| Formula | Symmetry | System | Method | Result |
|---|---|---|---|---|
| Ga₈N₃P₃Sb₂ | Pm | neutral Nᵢ center, pure-element reservoirs, 32-atom supercell | DFT (PBEsol) | energy of formation 0.93 eV |
| chromium diarsenide | Pnn2 | - | DFT (PBEsol) | calculated highest occupied to lowest unoccupied eigenvalue gap 0.017 eV |
| BaSr₂Fe₂Si₄O₁₄ | C2 | - | hybrid DFT (HSE06) | magnetic moment 0.43 μ_B/atom |
| BaCa₂ZnSe₄ | Cmcm | neutral Ca_Zn center, 32 atoms per supercell | DFT (r2SCAN) | average outward breathing displacement of the defect's nearest neighbours 0.204 angstrom; maximum host-atom displacement 0.300 angstrom |